First-principles data

formula  space group  case  functional  remark  result
CoB(001) slab  Pnma  3.9 Å film  LDA  -  DOS near EF (about ±0.2 eV) 1.094 states/eV per atom
SnGeSi  Imm2  -  PBEsol  -  V/N 25 A^3/atom
AlScCl6  R-3  -  PET-OMat-S (machine-learned potential)  -  V/N 23 A^3/atom
CdNiO2  P3m1  -  PBE  -  theoretical energy gap 0.0 eV
ordered Ge2.5Si1.5C(010) slab  Cm  7.3 Å film  PET-MAD-S 1.6 (machine-learned potential)  -  surface energy per unit area 1.1 J m⁻²
Pt4PdNiGe3  Pm  -  PBE  -  mass per unit volume 13.96 g/cm³; avg. NN distance rNN 2.499 Å; lattice parameter along the a axis 6.695 Å; lattice parameter b 3.537 Å; unit cell dimension c 6.714 Å; cell angle beta (conventional cell) 119.5 deg
PdPtSe4  P2_1/c  neutral palladium-on-platinum antisite, 24-atom cell  PBEsol  -  mean outward NN displacement Δr around the defect 0.007 Å; largest displacement of a host atom 0.019 Å
AgTi2  -  (001) surface slab, about 12 Å thick, with Hf for the outermost Ti  r2SCAN  -  DOS near EF (about ±0.2 eV) 0.976 states/eV per atom
InGaN2  R-3m  (11-20) surface, 7.8 Å film  MACE-MPA-0+D3(BJ) (machine-learned potential)  -  surface energy per unit area 1.8 J m⁻²
MoWS2Se2  P-6m2  tungsten-site antimony, 25% Sb  PBE+D3(BJ)  -  lattice parameter along the a axis 3.303 Å; unit cell dimension c 12.26 Å; mean dopant–neighbour distance over the 6 closest atoms 2.564 Å; relative change in volume per atom 4.142 %
cubic Ti2C  -  neutral vacancy on the titanium sublattice, 24-atom cell  PBE  -  DOS near EF (about ±0.4 eV) 0.722 states/eV per atom
W2ZnCdO8  P2  oxygen-site fluorine (site 2 of 4), 6.25% F  PBEsol  doubtful: the moment doesn't fit the electron count, so bands are partly filled on this k-mesh  net spin magnetic moment per cell 0.799 μB; largest on-site spin moment 0.360 μB
rock-salt SnSe(110) slab  -  6.3 Å film  r2SCAN  -  avg. NN distance rNN 2.917 Å; extent of the slab's atomic coordinates along the surface normal 4.080 Å; minimum nearest-neighbour distance 2.887 Å
SrCaSi  Pnma  -  HSE06@PBE  -  theoretical largest eigenvalue gap in the neighborhood of the Fermi level 0.863 eV; theoretical ε(lowest unoccupied) − ε(highest occupied) 0.863 eV
In(0001) slab  P6_3/mmc  5.5 Å film  PBE  -  DOS near EF (about ±0.2 eV) 0.730 states/eV per atom
eta2-CuAl  -  neutral vacancy on the aluminum sublattice (next to 6 Al and 6 Cu), 30-atom cell, Cu-rich  SevenNet-0 (machine-learned potential)  -  E_f 0.3 eV
PbTbMg  F-43m  -  PBEsol  -  V/N 28 A^3/atom
NbTaLu2O8  P2  oxygen-site bromine (site 1 of 4), 1 in 16  PBE  -  net spin magnetic moment per cell 1 μB; largest on-site spin moment 0.368 μB
ordered Mg0.5Zn0.5Te(110) slab  Pmc2_1  7.8 Å film  PBE  -  IP 5.5 eV
Cu3Ag2NaCl6  P31m  -  PBEsol  -  mass per unit volume 4.090 g/cm³; avg. NN distance rNN 2.346 Å; lattice parameter along the a axis 6.647 Å; unit cell dimension c 6.812 Å; avg. distance from Ag to its 4 NNs 2.535 Å; avg. distance from Na to its 4 NNs 2.624 Å
ferroelectric TaLiO3  -  tantalum-site molybdenum, 1 in 8  PBE  -  lattice parameter along the a axis 5.186 Å; unit cell dimension c 13.91 Å; mean dopant–neighbour distance over the 6 closest atoms 1.980 Å; relative change in volume per atom -0.403 %
AuPd  R-3m  -  PBE  doubtful  DOS near EF (about ±0.4 eV) 0.660 states/eV per atom
ordered In0.2Ga0.8P(11-20) slab  R3m  5.9 Å film  MACE-MPA-0 (machine-learned potential)  -  surface energy per unit area 0.7 J m⁻²
B2NAs  C2/m  -  GFN1-xTB (tight binding)  -  DOS near EF (about ±0.4 eV) 0.129 states/eV per atom